First-principles data

| compound | functional | length of the newly formed Mo–Cl bond in the first product [angstrom] | Mo-Cl Mayer BO (bond formed, product 1) | Mo Hirshfeld charge (first product) [e] | r(Si–N) for the bond formed in the second product [angstrom] | Mayer bond order of the new Si-N bond in the second product | Hirshfeld atomic charge of Si in the second reaction product [e] |
|---|---|---|---|---|---|---|---|
| the gas-phase ligand exchange Mo((CH3)3CN)2(N(CH3)2)2 + SiH2Cl2 → Mo((CH3)3CN)2(N(CH3)2)Cl + SiH2ClN(CH3)2 | ωB97X-D3(BJ) | 2.32 | 0.90 | 0.72 | 1.70 | 1.21 | 0.36 |